Computed values

DFT-PBEsol run on Ag₄Pd₄Mg in I4/mmm, No. 139, under biaxial strain of +3% in the (110) plane, other dimensions fixed finished: mean density of states in a window of roughly ±0.2 eV centred on EF = 0.365 states/eV per atom, E_strained − E_unstrained = 23.38 meV per atom, average in-plane normal stress (+ tensile, − compressive) = 7.394 GPa
SCAN run on InBa₃O in Pm3̄m, No. 221 finished: mean density of states in a window of roughly ±0.2 eV centred on EF = 0.938 states/eV per atom